r2SCAN+D4 run on WS2 (tungsten sulfide) in P31m finished: enthalpy of formation = -0.71 eV atom⁻¹; vs experimental value: WS2 (hexagonal, P63/mmc): formation enthalpy = -259.4 kJ/mol (298 K)
r2SCAN+rVV10 run on Cs2PdI4 (cesium palladium iodide) in P4/mmm finished: mean atomic volume = 49.0 Å³ per atom